{"compound": "CdBr2 on PdSe2", "method": "HSE06 with r²SCAN's spin-orbit shift", "calculated Eg(PdSe2) [eV]": 2.25, "calculated Eg(CdBr2) [eV]": 4.38}
{"compound": "SnO/MoTeSe heterobilayer", "method": "HSE06 with r²SCAN's spin-orbit shift", "calculated Eg(MoTeSe) [eV]": 1.59, "calculated Eg(SnO) [eV]": 3.96}